r2SCAN+rVV10 run on tetragonal (P42/nmc) HfO2 doped with 6.25 at.% Ce (cation basis), lattice-matched to the polar phase's (111) plane under 0% biaxial strain, own minimum-energy orientation, cation disorder from a single Hf30Ce2O64 SQS finished: average AIM (Bader) charge of Ce = 2.42 e, average AIM (Bader) charge of Hf = 2.74 e, average AIM (Bader) charge of O = -1.36 e